MACE-MPA-0 (machine-learned potential) predicts that C2 Cd1 Hg1 O6 (R-3) has a V/N of 12.5 Å³ per atom.